Calculations on Ti4Ta3 (space group P2_1/m) with r2SCAN yield a net magnetic moment μ of 0.00 μ_B/atom.
With r2SCAN+rVV10, we obtain for RbCuPtCl6 (space group P312) an effective mass of electrons in the (001) plane of 6.7 mₑ and an electron effective mass along the c axis of 7.5 mₑ.
Calculations on Cu3SnSe2S2 (space group C2) with r2SCAN yield a DOS at the Fermi level (SOC included) of 0.49 per eV per atom.
With r2SCAN shifted to the HSE06 gap, we obtain for AgGa(SeO3)2 (space group Pnma) a threshold energy for direct absorption of 1 per micrometer of 5.18 eV, a calculated energy difference ΔE (absorption onset minus band gap) of 0.31 eV, a threshold energy for direct absorption of 10 per micrometer of 5.49 eV, an optical absorption coefficient for vertical transitions at a wavelength of 589 nm of 0.00 per μm and a limiting efficiency of a 0.5-micrometre-thick solar cell based on the direct absorption spectrum of 0.0 %.
Calculations on Sc6P5 (space group C2/m) with r2SCAN yield an average Sc Bader charge of 1.56 e and an average P Bader charge of -1.86 e.
Calculations on La6RuRh2Pt (space group R3) with r2SCAN yield a ⟨V_Bader⟩(La) of 28.1 Å3, a ⟨V_Bader⟩(Ru) of 31.7 Å3, a ⟨V_Bader⟩(Rh) of 31.6 Å3 and a ⟨V_Bader⟩(Pt) of 34.0 Å3.
With r2SCAN, we obtain for Ba2CuGa7 (space group P4mm) a ⟨V_Bader⟩(Ba) of 25.7 Å3, a ⟨V_Bader⟩(Cu) of 18.4 Å3 and a ⟨V_Bader⟩(Ga) of 21.1 Å3.
With r2SCAN, we obtain for Ta3W4Mo2 (space group P-3m1) a D(E_F) of 0.40 per eV per atom.